Calculated properties

## gaseous GeHI2, name: diiodogermyl radical
ωB97X-D3(BJ) results
Ge–H distance: 1.547 angstrom
center-to-ligand Ge-I separation: 2.485 angstrom
H–Ge–I valence angle: 108 degrees
angle I-Ge-I: 110 degrees

## the aqueous conversion of [Ru(C6H5O3)(H2O)4]²⁺ (octahedral, doublet, ligand bound by 1 carbonyl O and 1 phenolic O) to [Ru(C6H6O3)(OH)(H2O)4]²⁺ (octahedral, doublet, ligand bound by 1 phenolic O, protonated at carbonyl O), balanced by liquid water; ligand, in any protonation state: maltolate
LC-ωPBE-D3(BJ)/SMD//B3LYP-D4 with no outer waters results
remark: not checked against measurements
standard Gibbs free energy change at 25 °C: 34.6 kJ/mol

## ligand-transfer intermediate in the gas-phase reaction Rh(CH2CHCH2)3 + BCl3 → Rh(CH2CHCH2)2Cl + BCl2CH2CHCH2, spin multiplicity 1, containing both the breaking and the forming bonds
PW6B95-D3(BJ)//ωB97X-D3(BJ) results
remark: not checked against measurements
H_rel (298 K, separated reactants as zero): -89.6 kJ/mol

## rutile TiO2 codoped with 1 Zn_Ti and 2 F_O per 8 f.u., most stable configuration found, fully relaxed, C2/m symmetry, ideal rutile axes, a ≤ b
LDA results
remark: the same calculation in r2SCAN+rVV10 missed its lab check; undoped rutile TiO2 comes out much too soft
soft-mode frequency ω_s in the a direction: 81 1/cm
frequency of the soft mode polarized along b: 81 1/cm
soft phonon frequency for polarization along c: 136 1/cm
Δε_soft/ε_ion along a: 0.35
relative contribution of the soft mode to the lattice dielectric constant along b: 0.35
soft-mode fraction of the ionic dielectric constant along c: 0.17

## amorphous In-Ga-Zn oxide (In:Ga:Zn = 1:3:6), Ga atom (bonded to 4 O; 2.98 Å from the defect) at an O vacancy holding two H (charge +2; as one H on metal and a hydroxyl; the missing O was bonded to 1 Ga and 3 Zn; nearest metals Ga at 1.8 Å, Zn at 2.1 Å, Zn at 2.3 Å, Zn at 2.8 Å and Zn at 3.3 Å)
HSE06 on r²SCAN geometries results
remark: such values missed their lab check; a learned potential made the glass; the structure isn't a minimum in HSE06
nuclear quadrupole coupling constant C_Q of ⁷¹Ga: 11.9 MHz

## reaction Mo((CH3)3CN)2(N(CH3)2)2* + H* → Mo((CH3)3CN)2(N(CH3)2)* + HN(CH3)2* on Mo(111)
optB88-vdW//rev-vdW-DF2 results
remark: this method puts whole depositions too far uphill
ΔE of reaction with adsorbates at infinite separation: -1.26 eV

## Ge(100)-(2×1), with one H on each dimer atom, reaction Ge-H* + SiH3Cl → Ge-Cl* + SiH4, 1.28 nm² cell, gas at 10 Pa
transition-state theory on rev-vdW-DF2//r²SCAN+rVV10 results
remark: this method missed its lab check on sticking probabilities; a lower path may exist
log10 of the net rate per site in s⁻¹ at 150 °C, ignoring competing reactions: -12.9
log10 of the net rate per site in s⁻¹ at 250 °C, ignoring competing reactions: -10.1
log10 of the net rate per site in s⁻¹ at 350 °C, ignoring competing reactions: -8.2
log10 of the net rate per site in s⁻¹ at 450 °C, ignoring competing reactions: -6.8

## H-covered Si(001)-2×1, reaction H* + H* → H2(g) (recombinative desorption) at the two atoms of one dimer (Si-H and Sn-H), slab model with a 2.36 nm² lateral cell
HSE06-D3(BJ)//r²SCAN+rVV10 with a ωB97M-V cluster correction results
remark: not checked against measurements; the surface rearranged as it relaxed
reaction energy ΔE_r to the isolated products: 1.62 eV
ΔE(ads. products), pre-desorption reaction energy: 1.52 eV
E_des of the gaseous product: 0.10 eV

## Cu (Fm-3m), F_Cu–P_Cu defect pair, 108-site supercell, 3.05 Å apart, on lattice sites 2.53 Å apart, sharing no host neighbours
r2SCAN results
shortest phosphorus-copper distance: 2.44 angstrom
off-center displacement of P: 0.06 angstrom

## gaseous Si(OCH3)3(CH2CH2CH2)
ωB97X-D3(BJ) results
electric dipole moment: 1.13 D

## the gas-phase dissociative electron attachment e⁻ + AlCl(PH3) → Al(PH3)⁻ + Cl
r²SCAN-D4//ωB97X-D3(BJ) results
remark: not checked against measurements
thermodynamic threshold energy at 0 K: 4.14 eV

## a free-standing (100) film of 8 cation layers cut from tetragonal (P42/nmc) HfO2, indexed on a 3.6 × 3.6 × 5.2 Å cell, with 3 × (O replaced by 2 F) on each face per 37 Å² cell
one-shot HSE06 on r²SCAN+rVV10 orbitals and geometries results
remark: not checked against measurements; it may have no barrier to the lower form; only metastable
specific surface energy (mean of both faces, relative to the crystal and free HF and H2O at 0 K): -0.79 J m⁻²
E_rel w.r.t. bulk monoclinic P21/c, HF(g) and H2O(g) at 0 K: -71.2 meV per cation

## interstitial P at the Σ7 (321)[-111] symmetric tilt grain boundary in bcc W, P boundary coverage Γ = 1/(0.38 nm²), extension normal to the boundary at 0 K with the in-plane lattice clamped, bicrystal with 60 sites, least width 5.5 Å and 13 Å between adjacent boundaries
r2SCAN results
remark: not checked against measurements; usually a few % past an instability
theoretical tensile strength (peak normal stress): 30.5 GPa

## reactant complex of the gas-phase protolysis Rh(acac)(cod) + HI → Rh(cod)I + Hacac, singlet; Hacac: acetylacetone (enol), acac: acetylacetonate, cod: 1,5-cyclooctadiene
r²SCAN-D4//ωB97X-D3(BJ) results
remark: not checked against measurements
H_rel (298 K, separated reactants as zero): -54.9 kJ/mol

## interstitial hydrogen in amorphous indium zinc oxide (In:Zn = 1:1), averaged over samples
HSE06 (relaxed in HSE06) + transition-state theory with r²SCAN prefactors results
remark: a learned potential made the glass; the activation energy is too high, to judge by measurements
lg(D / cm² s⁻¹) at 100 °C for q = +1: -17.4
lg(D / cm² s⁻¹) at 200 °C for q = +1: -14.1
lg(D / cm² s⁻¹) at 300 °C for q = +1: -11.9
lg(D / cm² s⁻¹) at 400 °C for q = +1: -10.4

## amorphous InGaZnO4 of low density (4.75 g/cm³), In atom (bonded to 6 O; to 5 O without the defect; 3.97 Å from the defect) at an O vacancy (charge +2; the missing O was bonded to 3 In; nearest metals In at 2.4 Å, In at 2.6 Å, In at 2.9 Å, Zn at 3.1 Å and In at 4.0 Å)
HSE06 on r²SCAN geometries results
remark: such values missed their lab check, which had only other elements; a learned potential made the glass
¹¹⁵In nuclear quadrupole coupling constant (C_Q): -196 MHz

## bare anatase TiO2(101), ordered monolayer of the thiol C12H10S (R-SH → RS* + H*, R = biphenyl-4-yl, H* on a surface anion), 2.58 molecules per nm², 1 per cell
rev-vdW-DF2 results
avg. no. of bonds to substrate: 1 per molecule
d(S_mol–Ti_surf): 2.42 angstrom

## bare Ru(0001) versus methylated amorphous SiO2 (a model of SiOCH), with 2.8 Si-CH3 and 1.4 OH per nm², initial uptake of tricarbonyl(trimethylenemethane)ruthenium after the inhibitor butylamine (100 Pa; a full layer wherever it stays), under 10 Pa of precursor
transition-state theory on r²SCAN+rVV10 (no better than guessing on published processes) results
remark: this method missed its lab check on sticking probabilities; first steps on ideal surfaces, not a film's selectivity; one patch of a glass that a learned potential made; the limits are for a further step that takes 1 s or no time; the slab may have a lower form; this approach missed its lab check on selectivity; uptake on Ru(0001) is rough; uptake on SiOCH may be too low
lower bound on the uptake rate on Ru(0001) relative to that on SiOCH at 250 °C, as log10: 7.8
lower bound on the uptake rate on Ru(0001) relative to that on SiOCH at 350 °C, as log10: 6.4
upper limit of the log10 uptake-rate ratio Ru(0001)/SiOCH at 250 °C: 9.2
upper limit of the log10 uptake-rate ratio Ru(0001)/SiOCH at 350 °C: 9.8

## gas-phase reaction MoCp2H2 + H2 → MoCpH3 + CpH
r²SCAN-D4//PBE0-D3(BJ) results
remark: not checked against measurements; a ground state's spin is unsure
298 K reaction enthalpy: 315.4 kJ/mol

## oxygen vacancy in amorphous gallium–zinc oxide (Ga:Zn atomic ratio 1:1)
DD-PBE0 results
remark: a learned potential made the glass; not checked against measurements
σ_sites of the minimum single-hop vacancy hopping barrier, q = +2: 0.40 eV

## the reaction CH2CHCH* → CH2CHC* + H* on Ru(0001)
rev-vdW-DF2 results
breaking C-H bond distance at the TS: 1.57 angstrom
magnitude of the imaginary vibrational wavenumber at the saddle point, slab kept rigid: 793 1/cm
net charge on the adsorbate at the saddle point (Bader partitioning): -0.62 e
ZPE difference between transition state and initial state: -0.09 eV

## As on Se's site in free-standing monolayer 1T-ZrSe2
dielectric-dependent range-separated hybrid r²SCAN results
remark: depends on the cell's size; such values missed their lab check
double donor level (+1/+2) above E_v: 0.14 eV
double donor level (+1/+2) below E_c: 1.68 eV
(+2/+1) charge transition level relative to the vacuum level: -6.35 eV

## beta-Ga2O3, point defect N(i), charge +1, spin 1, about Cs symmetry, nucleus: Ga with 4 O at 1.83 to 1.86 Å, 3.08 Å from the atom with the most spin
DD-PBE0 on HSE06 geometries results
remark: the sign means little, as η is near 1
C_Q(⁶⁹Ga): -15.9 MHz

## [Ru(NH3)2(OH)(H2O)3]⁺(aq), singlet with an octahedral ligand arrangement
B3LYP-D4/C-PCM with 12 explicit outer waters results
d_av(Ru–N_ammine): 2.111 angstrom
mean ruthenium–oxygen distance for coordinated OH⁻: 2.130 angstrom
average Ru–OH₂ bond length: 2.211 angstrom
number of solute–H···OH₂ hydrogen bonds to the outer waters: 10
number of hydrogen bonds accepted from outer-sphere water molecules: 5

## α-quartz SiO2(0001) with 9.7 geminal silanols per nm², after adsorbing 4.2 HCl per nm², removal of one surface atom as H2O(g), 1.44 nm² cell
r²SCAN+rVV10 results
remark: not checked against measurements; an upper bound
lowest removal energy found among the sites, with any ligands supplied by the surface: 0.97 eV

## Nb(110) with 3.3 Br per nm² on its terrace, etch step *NbBr + *Br → NbBr2(g) (the Nb is an adatom, and takes Br from the terrace), 1.23 nm² cell
rev-vdW-DF2//r²SCAN+rVV10 results
remark: not checked against measurements; the open-shell product is less sure
E_rxn to the isolated products: 5.40 eV
desorption energy (E_des) of the gas-phase product: 5.50 eV

## W(110)–amorphous SiO2–W(110) junction with O added at an areal density of 1.8 nm⁻², O atom (bonded to 2 Si at 1.62 to 1.63 Å with an angle of 133°; 3.2 Å into the amorphous SiO2 from the electrode's outer plane) in a stack
PBEsol ΔSCF on r²SCAN geometries results
remark: atoms' shifts narrowly missed their lab check; one small model of the interface; the stack has a lower, rebuilt form; the shift's zero is unsure by a few tenths of an eV
O 1s binding energy shift relative to the average in amorphous SiO2 at 3 to 5.5 Å from the metal: -0.30 eV
initial-state part of the O 1s XPS chemical shift, measured from the mean peak position 3–5.5 Å away from the metal in the amorphous SiO2: 0.17 eV
final-state term of ΔE_B(O 1s) relative to the mean line 3–5.5 Å from the metal in a-SiO2: -0.47 eV

## ordered Hf0.5Zr0.5O2 (Pc), point defect Ge(Hf), alloy with ordered site occupancies, energetically preferred defect structure taken separately for each charge
HSE06 results
remark: not checked against measurements
variation in defect formation energy with Fermi level at the top of the valence band, charge state -2, isotropic volume change of -1.5%: 195 meV
variation in defect formation energy with Fermi level at the top of the valence band, charge state -2, isotropic volume change of +1.5%: -185 meV
ΔE_form (-2% biaxial strain, (001) plane, q = -2, E_F at VBM): 318 meV
ΔE_form (+2% biaxial strain, (001) plane, q = -2, E_F at VBM): -379 meV
ΔE_f (q = -2, E_F = E_VBM) at -1% strain under uniaxial stress along [100]: 10 meV
ΔE_f (q = -2, E_F = E_VBM) at +1% strain under uniaxial stress along [100]: -18 meV

## amorphous Ta2O5 with 4.7 OH per nm², tricarbonyl(trimethylenemethane)ruthenium adsorbed on a full inhibitor layer of acetic acid (bound by AcOH + OH* → C2H3O2* + H2O; 3.9 per nm²), less one molecule per cell,, 1.27 nm² cell
transition-state theory on rev-vdW-DF2//r²SCAN+rVV10 results
remark: not checked against measurements; one patch of a glass that a learned potential made; the slab has a lower form; with estimated vibrations
Arrhenius activation energy of molecular desorption at 250 °C: 0.89 eV
log10 of the rate constant for non-dissociative desorption in s⁻¹ at 150 °C: 7.0
log10 of the rate constant for non-dissociative desorption in s⁻¹ at 250 °C: 9.0
log10 of the rate constant for non-dissociative desorption in s⁻¹ at 350 °C: 10.4

## the gas-phase ligand exchange WCl6 + Al(C2H5)3 → W(C2H5)Cl5 + Al(C2H5)2Cl
ωB97M-V//ωB97X-D3(BJ) results
remark: not checked against measurements
ΔH_r(T = 298 K): -90.2 kJ/mol
Δ_rG(100 °C, 1 bar): -99.4 kJ/mol
Δ_rG(200 °C, 1 bar): -102.4 kJ/mol
Δ_rG(300 °C, 1 bar): -105.4 kJ/mol
Δ_rG(400 °C, 1 bar): -108.5 kJ/mol

## β-phase Ga2O3 (C2/m) doped on Ga sites to Sn/(Sn + Ga) = 2.5 at.% (9.5×10²⁰ Sn atoms/cm³), periodic neutral impurity centers, 6 O in the first coordination shell, pristine r2SCAN lattice vectors, non-SOC calculation
r2SCAN results
remark: the same calculation in HSE06 missed its lab check
band-filling shift of the absorption edge for as many electrons in the rigid bands of the dopant-free host: 1.048 eV
optical effective mass of the undoped host in the rigid-band approximation at the same electron concentration: 0.426 m0
ħω_p (unscreened, undoped host in the RBA, equal electron density): 1.76 eV

## Al/Ni-terminated NiAl(110) with one outermost Al atom replaced by Sn
BEEF-vdW on rescaled rev-vdW-DF2 geometries results
remark: the same calculation in rev-vdW-DF2 missed its lab check on pure metals
substitution energy E_sub (Sn from solid α-Sn, Al to solid Al): 0.03 eV
segregation energy E_seg with respect to the same type of site at a depth of 4.2 Å (negative if this site is favoured): -1.65 eV